Calculated properties

As₈B₅Sc₃ (space group Pm, #6); PET-MAD-S 1.6 (machine-learned potential) (remark: without LO-TO splitting); ω_max(Γ): 834 cm⁻¹
Ge₃N₈Si₃ (space group R3, #146); PET-OMAD-S (machine-learned potential) (remark: without LO-TO splitting); ω_max(Γ): 894 cm⁻¹
Cd₆Se₅Te (space group Cm, #8); MACE-MPA-0 (machine-learned potential) (remark: without LO-TO splitting); ω_max(Γ): 181 cm⁻¹
Cu4NBr (space group P-43m); SevenNet-l3i5 (machine-learned potential) (remark: without LO-TO splitting); ω_max(Γ): 450 cm⁻¹